Calculated properties

Crystal  Symmetry  Case  Method  Remark  Result
RhSn  P213  -  r2SCAN  -  pressure derivative of the highest mode frequency 2.5 cm-1/GPa; mode Grüneisen parameter γ(ω_max) 1.90; lowest Grüneisen parameter among modes from 50 cm-1 upward 1.5; B 160 GPa
ZrIrBi  F-43m  -  r2SCAN  without LO-TO splitting  top zone-centre optical mode 182 cm-1
orthorhombic strontium lanthanum gold oxide SrLaAuO₃  Cmcm  conduction electrons  HSE06+SOC  -  thermoelectric power at 600 K and a carrier density of 1e+18 cm⁻³ -644 μV/K; thermoelectric power at 600 K and a carrier density of 1e+19 cm⁻³ -446 μV/K; thermoelectric power at 600 K and a carrier density of 1e+20 cm⁻³ -248 μV/K; thermoelectric power at 600 K and a carrier density of 1e+21 cm⁻³ -63 μV/K
hexagonal Ba₃Ga₂Al₃ intermetallic  P6₃/mmc  -  r2SCAN  -  T_c (μ* = 0.10) 2.9 K; T_c (μ* = 0.16) 1.2 K
α-Cu₂As₂O₇  -  -  r2SCAN  -  pressure derivative of the highest mode frequency 2.9 cm-1/GPa; mode Grüneisen parameter γ(ω_max) 0.19; B 60 GPa
TbFe(CN)6·4H2O  Cmcm  -  r²SCAN+rVV10  -  phonon cut-off frequency ν_max 3756 cm-1; frequency of the uppermost LO branch as q → 0 3756 cm-1; arithmetic mean of the phonon frequencies 879 cm-1; Θ_D from the first moment of the phonon DOS 1685 K; maximum phonon gap width Δω_max 1207 cm-1; zero-point energy 163.4 meV/atom
orthorhombic Si₂(CN₂)N₂  Aea2  p-type carriers  r²SCAN+SOC  -  thermoelectric power at room temperature and a carrier density of 1e+18 cm⁻³ 714 μV/K; thermoelectric power at room temperature and a carrier density of 1e+19 cm⁻³ 516 μV/K; thermoelectric power at room temperature and a carrier density of 1e+20 cm⁻³ 322 μV/K; thermoelectric power at room temperature and a carrier density of 1e+21 cm⁻³ 151 μV/K
monoclinic scandium gallium oxide ScGaO₃  C2/c  temperature: 300 K  r2SCAN  -  frequency below which phonons contribute 50% of κ_L 72 cm-1; frequency below which phonons contribute 90% of κ_L 188 cm-1